Computed values

1. B replacing Si at the coincidence heterointerface of CoSi(001) in the B20 structure and the Ti-terminated (111) face of TiN, interfacial solute density of one atom per 1.15 nm², 6:15 surface cells in coincidence at 0°, TiN side strained by 1.5% and -2.4%: RPBE (remark: the same calculation in r2SCAN missed its lab check; an idealized interface, with no sites tried inside the TiN; the interface was relaxed in a higher electronic state; the conductor would break within itself first) solute-induced change in the work of separation per solute atom in the Rice-Wang model, solute on the CoSi side after fracture (negative = embrittling) 0.83 eV